DFT results

the aqueous cleavage of the Si-Cl bond of SiH(SiH3)2-Cl (a cluster model of silicon after a halogen's etch) by acid hydrolysis with H3O⁺, 3 further explicit waters, etchant at 1 mol/L, direct path with no adduct | PBE0-D3(BJ)/SMD//B3LYP-D4 (remark: this method missed its lab check; probably too high, as the hydronium must stay beside the bond) | Gibbs free energy barrier at 25 °C (largest rise from the reactants or any preceding minimum) 107.9 kJ mol⁻¹ | base-10 logarithm of the per-bond Eyring rate in s⁻¹ at 25 °C and an etchant concentration of 1 mol L⁻¹ -6.1
HBr attack on a WO2(OH)-OWO2OH cluster representing WO3 with W–O bond rupture in aqueous medium, 3 extra explicit H2O, [preassociated etchant] = 1 M, via initial coordination of the entering group to the metal | r2SCAN-D4/SMD//B3LYP-D4 (remark: this method missed its lab check; the metal has fewer neighbors than in many solids, so may react far more easily than its film; the metal may hold too few waters; ωB97M-V's barriers on metals are below measured ones; forms with a further bridge, which can be much lower, were left out) | Gibbs free energy barrier at 25 °C (largest rise from the reactants or any preceding minimum) 54.4 kJ mol⁻¹ | per-bond log10 TST rate (rate in s⁻¹) for 1 M preassociated etchant at T = 25 °C 3.3
the aqueous cleavage of the Si-N bond of Si(NH2)2F-NH2 (a cluster model of silicon nitride) by F⁻, 3 further explicit waters, etchant at 1 mol/L, an alternative to the lowest path found, associative path | ωB97M-V/SMD//B3LYP-D4 (remark: this method missed its lab check; ωB97M-V's Si-N barriers are far below those from measured etch rates) | Gibbs free energy barrier at 25 °C (largest rise from the reactants or any preceding minimum) 81.3 kJ mol⁻¹
aqueous cleavage of the Si-B bond of Si(OH)3-BH3⁻ (a cluster model of boron-doped silicon) by water, competing direct path, no adduct formed, not the lowest path found, 3 extra explicit waters, pure water | ωB97M-V/SMD//B3LYP-D4 (remark: this method missed its lab check) | Gibbs free energy barrier at 25 °C (largest rise from the reactants or any preceding minimum) 146.0 kJ mol⁻¹
aqueous cleavage of the Si-F bond of Si(SiH3)3-F (a cluster model of silicon after a halogen's etch) by HO2⁻ (keeping its O-O bond), 1 M etchant, 3 more waters treated explicitly, associative channel, distinct from the lowest-lying path found | DLPNO-CCSD(T)/CBS//B3LYP-D4 plus ωB97M-V/SMD solvation (remark: this method missed its lab check; rough, as a constrained structure stands in for a saddle) | Gibbs free energy barrier at 25 °C (largest rise from the reactants or any preceding minimum) 48.0 kJ mol⁻¹
aqueous cleavage of the Si-Si bond of Si(BH3⁻)(SiH3)(OH)-SiH3 (a cluster model of silicon with boron) by OH⁻, with 3 extra explicit water molecules and 1 M etchant, via an associative route | LC-ωPBE-D3(BJ)/SMD//B3LYP-D4 (remark: this method missed its lab check; continuum solvation is poor at so high a charge) | Gibbs free energy barrier at 25 °C (largest rise from the reactants or any preceding minimum) 86.4 kJ mol⁻¹ | base-10 logarithm of the per-bond Eyring rate in s⁻¹ at 25 °C and an etchant concentration of 1 mol L⁻¹ -2.3
the aqueous cleavage of the Si-O bond of Si(OSi(OH)3)F2-OSi(OH)3 (a cluster model of SiO2) by OH⁻, 3 further explicit waters, etchant at 1 mol/L, associative path | ωB97M-V/C-PCM//B3LYP-D4 (remark: this method missed its lab check) | Gibbs free energy barrier at 25 °C (largest rise from the reactants or any preceding minimum) 47.6 kJ mol⁻¹ | base-10 logarithm of the per-bond Eyring rate in s⁻¹ at 25 °C and an etchant concentration of 1 mol L⁻¹ 4.5
Si–O bond cleavage in SiF3-OSiH3 (a cluster model of SiO2) by aqueous F⁻ in the presence of NH4⁺, explicit solvation by 3 extra waters, 1 molar etchant in preassociated form, associative channel | DLPNO-CCSD(T)/CBS//B3LYP-D4 plus ωB97M-V/SMD solvation (remark: this method missed its lab check) | Gibbs free energy barrier at 25 °C (largest rise from the reactants or any preceding minimum) 49.6 kJ mol⁻¹ | per-bond log10 TST rate (rate in s⁻¹) for 1 M preassociated etchant at T = 25 °C 4.1
aqueous cleavage of the Si-O bond of SiF2-O in the ring SiF2O(SiH2O) (a cluster model of strained SiO2) by acid hydrolysis with H3O⁺, with 3 extra explicit water molecules and 1 M etchant, via an associative route | ωB97M-V/SMD//B3LYP-D4 (remark: this method missed its lab check; rough, as its top isn't a saddle; probably too high, as the hydronium must stay beside the bond) | Gibbs free energy barrier at 25 °C (largest rise from the reactants or any preceding minimum) 37.3 kJ mol⁻¹ | base-10 logarithm of the per-bond Eyring rate in s⁻¹ at 25 °C and an etchant concentration of 1 mol L⁻¹ 6.3 | log10 of the dilute-limit bimolecular TST rate constant per bond in M⁻¹ s⁻¹ at 25 °C 6.3
the aqueous cleavage of the Si-N bond of Si(NHSiH3)(NH2)2-NH2 (a cluster model of silicon nitride) by HF2⁻, 3 further explicit waters, etchant at 1 mol/L, an alternative to the lowest path found, associative path | PBE0-D3(BJ)/SMD//B3LYP-D4 (remark: this method missed its lab check; ωB97M-V's Si-N barriers are far below those from measured etch rates) | Gibbs free energy barrier at 25 °C (largest rise from the reactants or any preceding minimum) 37.3 kJ mol⁻¹
aqueous-phase Si–H bond scission by NH3 in the native silicon oxide model cluster Si(OSiH3)3-H, with 3 extra explicit water molecules and 1 M etchant, via an associative route | r2SCAN-D4/SMD//B3LYP-D4 (remark: this method missed its lab check) | Gibbs free energy barrier at 25 °C (largest rise from the reactants or any preceding minimum) 110.3 kJ mol⁻¹ | base-10 logarithm of the per-bond Eyring rate in s⁻¹ at 25 °C and an etchant concentration of 1 mol L⁻¹ -6.5
the aqueous cleavage of the Si-O bond of Si(OH)3-OSi(OH)3 (a cluster model of SiO2) by water, 1 further explicit water, in pure water, associative path | r2SCAN-D4/SMD//B3LYP-D4 (remark: this method missed its lab check) | Gibbs free energy barrier at 25 °C (largest rise from the reactants or any preceding minimum) 98.4 kJ mol⁻¹ | log10(k_Eyring/s⁻¹) per bond at 25 °C in pure water -4.5
hydrolysis of the Ta–O bond in the Ta2O5 cluster model TaO(OH)2-OTaO(OH)2 by H2O in aqueous solution, hydrolysis in pure water, 3 additional explicit water molecules | ωB97M-V/C-PCM//B3LYP-D4 (remark: this method missed its lab check; the metal has fewer neighbors than in many solids, so may react far more easily than its film; the metal may hold too few waters; ωB97M-V's barriers on metals are below measured ones; forms with a further bridge, which can be much lower, were left out) | Gibbs free energy barrier at 25 °C (largest rise from the reactants or any preceding minimum) 90.2 kJ mol⁻¹ | log10(k_Eyring/s⁻¹) per bond at 25 °C in pure water -3.0
aqueous cleavage of the Sn-O bond of Sn(OH)3-OGa(OH)2(H2O) (a cluster model of an oxide of In, Ga, Zn or Sn, such as IGZO or ITO) by HF2⁻, 3 additional explicit waters, etchant concentration 1 mol/L, via initial coordination of the entering group to the metal | ωB97M-V/C-PCM//B3LYP-D4 (remark: this method missed its lab check; the metal has fewer neighbors than in many solids, so may react far more easily than its film; the metal may hold too few waters; ωB97M-V's barriers on metals are below measured ones; forms with a further bridge, which can be much lower, were left out) | Gibbs free energy barrier at 25 °C (largest rise from the reactants or any preceding minimum) 51.7 kJ mol⁻¹ | base-10 logarithm of the per-bond Eyring rate in s⁻¹ at 25 °C and an etchant concentration of 1 mol L⁻¹ 3.7
H3PO4 attack on a SiF3-OSi(OH)3 cluster representing SiO2 with Si–O bond rupture in aqueous medium, 1 M etchant, 3 more waters treated explicitly, associative channel, distinct from the lowest-lying path found | ωB97M-V/C-PCM//B3LYP-D4 (remark: this method missed its lab check) | Gibbs free energy barrier at 25 °C (largest rise from the reactants or any preceding minimum) 71.0 kJ mol⁻¹
aqueous-phase peroxyacetic acid oxidation of the Si-H bond in a Si(GeH3)(SiH3)2-H cluster representing SiGe, extra explicit H2O: 3, etchant: 1 mol/L, mechanism: one-step oxidation | r2SCAN-D4/SMD//B3LYP-D4 (remark: this method missed its lab check; B3LYP-D4 and ωB97M-V disagree, so the saddle may be misplaced) | Gibbs free energy barrier at 25 °C (largest rise from the reactants or any preceding minimum) 76.9 kJ mol⁻¹ | base-10 logarithm of the per-bond Eyring rate in s⁻¹ at 25 °C and an etchant concentration of 1 mol L⁻¹ -0.7
rupture of the silicon–carbon bond of the low-k organosilicate model compound Si(OH)3-CH3 by the HF2⁻ anion in an aqueous medium, 1 M etchant, 3 more waters treated explicitly, associative channel, distinct from the lowest-lying path found | ωB97M-V/C-PCM//B3LYP-D4 (remark: this method missed its lab check) | Gibbs free energy barrier at 25 °C (largest rise from the reactants or any preceding minimum) 160.9 kJ mol⁻¹
aqueous cleavage of the B-O bond of B(OH)2-OSi(OH)3 (a cluster model of borosilicate glass) by water (helped by acetic acid), with 3 extra explicit water molecules and 1 M etchant, via an associative route | r2SCAN-D4/SMD//B3LYP-D4 (remark: this method missed its lab check) | Gibbs free energy barrier at 25 °C (largest rise from the reactants or any preceding minimum) 39.5 kJ mol⁻¹ | base-10 logarithm of the per-bond Eyring rate in s⁻¹ at 25 °C and an etchant concentration of 1 mol L⁻¹ 5.9
oxidation of the Si–H bond in the silicon cluster model Si(SiH3)2(OH)–H by peracetic acid in water, alternative to the lowest reaction path found, via single-step oxidation, 3 extra explicit waters, c(etchant) = 1 mol/L | LC-ωPBE-D3(BJ)/SMD//B3LYP-D4 (remark: this method missed its lab check) | Gibbs free energy barrier at 25 °C (largest rise from the reactants or any preceding minimum) 148.8 kJ mol⁻¹
aqueous cleavage of the Si-O bond of Si(CH3)3-OSi(OH)3 (a cluster model of a silylated oxide or low-k film) by HF2⁻ with NH4⁺, direct mechanism with no adduct intermediate, 3 additional explicit waters, preformed etchant complex at 1 mol/L | ωB97M-V/C-PCM//B3LYP-D4 (remark: this method missed its lab check) | Gibbs free energy barrier at 25 °C (largest rise from the reactants or any preceding minimum) 89.7 kJ mol⁻¹ | per-bond log10 TST rate (rate in s⁻¹) for 1 M preassociated etchant at T = 25 °C -2.9
the aqueous oxidation of the Si-H bond of Si(OSiH3)3-H (a cluster model of silicon's native oxide) by H2O2, 3 further explicit waters, etchant at 1 mol/L, multistep oxidation | PBE0-D3(BJ)/SMD//B3LYP-D4 (remark: this method missed its lab check) | Gibbs free energy barrier at 25 °C (largest rise from the reactants or any preceding minimum) 105.2 kJ mol⁻¹ | base-10 logarithm of the per-bond Eyring rate in s⁻¹ at 25 °C and an etchant concentration of 1 mol L⁻¹ -5.6
cleavage of the Si–Si bond in the Si cluster model SiHF2-SiH3 by aqueous F⁻, 1 M etchant, 3 more waters treated explicitly, associative channel, distinct from the lowest-lying path found | DLPNO-CCSD(T)/CBS//B3LYP-D4 plus ωB97M-V/SMD solvation (remark: this method missed its lab check) | Gibbs free energy barrier at 25 °C (largest rise from the reactants or any preceding minimum) 84.8 kJ mol⁻¹
HF attack on a GeF3-SnH3 cluster representing GeSn with Ge–Sn bond rupture in aqueous medium, with 3 extra explicit solvent waters and 1 molar etchant, a second alternative (associative) to the lowest-lying pathway found | r2SCAN-D4/SMD//B3LYP-D4 (remark: this method missed its lab check) | Gibbs free energy barrier at 25 °C (largest rise from the reactants or any preceding minimum) 164.8 kJ mol⁻¹
reaction of the F⁻ ion with SiH(SiH3)2-H (a cluster model of Si) in water that breaks the Si-H bond, with 4 extra explicit water molecules and 1 M etchant, via an associative route | LC-ωPBE-D3(BJ)/SMD//B3LYP-D4 (remark: this method missed its lab check) | Gibbs free energy barrier at 25 °C (largest rise from the reactants or any preceding minimum) 115.6 kJ mol⁻¹ | base-10 logarithm of the per-bond Eyring rate in s⁻¹ at 25 °C and an etchant concentration of 1 mol L⁻¹ -7.5